Computed values

Within DFT (LDA), MnHgS2 (P3m1) (on the lattice of CdHgS2) is found to have a largest spin moment on one atom of 4.215 μB.
TiReSe4 (P-6m2) (at 1 GPa) was studied in PBE+D3(BJ) (remark: doubtful), where its largest spin moment on one atom equals 0.018 μB.
Within DFT (PBE), CsFeS2 (Immm) is found to have a largest spin moment on one atom of 2.785 μB.
Within DFT (r2SCAN), pyrochlore Co2Sb2O7 is found to have a largest spin moment on one atom of 2.730 μB.